First-principles data

| Compound | Symmetry | System | Theory | Electron effective mass m* [m0] |
|---|---|---|---|---|
| Lu2ScAlO6 | C2/m | +3% uniaxial strain along [010] | r²SCAN | 0.64 |
| C10H10O4S2 | P-1 | at 6 GPa | MGGAC | 1.27 |
| Al3PO7 | R3m | - | LDA | 0.44 |
| Ag2SiS3 | P2_1/c | +2% uniaxial strain along [010] | PBEsol | 0.23 |